Calculated properties

Task: estimate the DFT (r2SCAN) result for nickel on the cobalt site (NiCo) in Sc₃CoPd₂ [P4/mmm] (substituted fraction x = 1/4) (remark: doubtful).
Answer: total spin magnetic moment of the cell 2.622 μB

Task: estimate the DFT (r2SCAN) result for nitrogen on the oxygen site (NO) (site 2 of 2) in Gd₃YO₆ [R3̄] (with 4.17% nitrogen).
Answer: total spin magnetic moment of the cell 85 μB and maximum spin magnetic moment on a single atom 6.933 μB

Q: What does DFT (LDA) give for a neutral magnesium vacancy defect (VMg) in ordered Mg₀.₂₅Cd₀.₂₅Zn₀.₅O [I4̄2m] (simulation box of 32 atoms)?
A: The total spin magnetic moment of the cell is 1.931 μB and the maximum spin magnetic moment on a single atom is 0.334 μB.

Task: estimate the DFT-PBEsol result for Co substituting for Zn in Ba2ZnO3 [C2/c] (1 in 4).
Answer: total spin magnetic moment of the cell 3 μB and maximum spin magnetic moment on a single atom 2.234 μB

Q: What does DFT-PBEsol give for Te substituting for Si in C40 CrSi2 [P6222] (1 in 18)?
A: The total spin magnetic moment of the cell is 1.921 μB and the maximum spin magnetic moment on a single atom is 0.326 μB.

Q: What does optB86b-vdW give for Se substituting for Br in TaCl3Br [Immm] (1 in 8)?
A: The total spin magnetic moment of the cell is 0.999 μB and the maximum spin magnetic moment on a single atom is 0.330 μB.

Task: estimate the OFR2 result for phosphorus on the silicon site (PSi) (site 8 of 10) in SnGeSi₁₀ [Pmm2] (substituted fraction x = 1/20) (remark: doubtful).
Answer: total spin magnetic moment of the cell 0.096 μB and maximum spin magnetic moment on a single atom 0.011 μB

Q: What does DFT-PBEsol give for a neutral oxygen vacancy defect (VO) (site 2 of 2) in MgMnSe₂O₈ [I4̄m2] (simulation box of 36 atoms)?
A: The total spin magnetic moment of the cell is 15 μB and the maximum spin magnetic moment on a single atom is 4.450 μB.

Q: What does DFT-PBEsol give for a neutral indium vacancy defect (VIn) in SrIn₂N₂ [P6₃/mmc] (simulation box of 40 atoms)?
A: The total spin magnetic moment of the cell is 1 μB and the maximum spin magnetic moment on a single atom is 0.296 μB.

Task: estimate the rVV10 result for selenium on the phosphorus site (SeP) (next to 1 Al and 3 Ga) in ordered Ga₀.₈Al₀.₂P₀.₄Sb₀.₆ [Cm] (substituted fraction x = 1/6) (remark: doubtful).
Answer: total spin magnetic moment of the cell 0.376 μB and maximum spin magnetic moment on a single atom 0.035 μB

Q: What does r2SCAN+D3(BJ) give for Ti substituting for La (site 1 of 2) in La2W2O9 [P-1] (1 in 4)?
A: The total spin magnetic moment of the cell is 1 μB and the maximum spin magnetic moment on a single atom is 0.679 μB.

Q: What does BEEF-vdW give for Sn substituting for W in Ba2WO5 [Pnma] (1 in 4)?
A: The total spin magnetic moment of the cell is 2.001 μB and the maximum spin magnetic moment on a single atom is 0.325 μB.